Q: What does r2SCAN+rVV10 give for cubic Sr3PN (space group Pm-3m, #221)?
A: The volume per atom is 25.4 A^3/atom.

Q: What does r2SCAN+SOC give for tetragonal AuF (gold(I) fluoride) (space group I41/amd, #141)?
A: The spin-splitting energy ΔE (VB) is 0.00 meV, the spin-splitting coefficient αVB is 0.00 eV Å, the spin splitting ΔCB is 0.00 meV and the spin-splitting parameter α of the conduction band is 0.00 eV Å.

Task: estimate the DFT-r2SCAN result for tetragonal CoRhIrPt (space group P4mm, #99).
Answer: density of states at the Fermi level with spin-orbit coupling 1.05 per eV per atom and cohesive energy with SOC 5.39 eV per atom

Q: What does DFT-r2SCAN give for tetragonal HfNbCu2Sn4 (space group P4mm, #99)?
A: The Hf 5d partial density of states at the Fermi level per eV per Hf atom is 0.47, the Nb 4d partial density of states at the Fermi level per eV per Nb atom is 0.70, the Cu 3d partial density of states at the Fermi level per eV per Cu atom is 0.049, the Sn 5s partial density of states at the Fermi level per eV per Sn atom is 0.009 and the Sn 5p partial density of states at the Fermi level per eV per Sn atom is 0.11.